* FrLuMnSe3 (Cmcm): r2SCAN+SOC orbital moments (spins along [0.05 1 0], Mn) 0.022 μB, orbital moments (spins along [1 0 0], Mn) 0.020 μB
* CaYCuSe2S (Cmcm): GW (G₀W₀@r2SCAN) calculated least direct gap 2.65 eV, calculated band gap with spin-orbit coupling 2.23 eV, calculated least direct gap with spin-orbit coupling 2.63 eV
* Ba(OH)Br (barium hydroxide bromide) (Pnma), F substituting for O (F_O), in the growth that favours it most: r2SCAN with HSE06 band edges formation energy with Fermi level at valence band top (charge +1) -0.92 eV
* SrAuF6 (P-1): r2SCAN meta-GGA quadrupole coupling size (Au) 295 MHz, highest NQR line (Au) 148 MHz
* PtV2Te6 (C2/m): r2SCAN+rVV10 field gradient Vzz (Pt) -9.59 ×10²¹ V/m², field gradient's asymmetry (Pt) 0.97
* Sr3Pd2Au2Ge4 (Immm): r2SCAN meta-GGA quadrupole coupling size (Au) 29.9 MHz, highest NQR line (Au) 16.9 MHz
* Y2ScC2 (C2/m): r2SCAN meta-GGA net magnetic moment 0.00 μB/atom
* Mg6AuZn (I4/mmm), gold-197 Mössbauer spectra: r2SCAN meta-GGA quadrupole splitting (Au) 0.25 mm/s, field gradient Vzz (Au) 2.31 ×10²¹ V/m², field gradient's asymmetry (Au) 0.00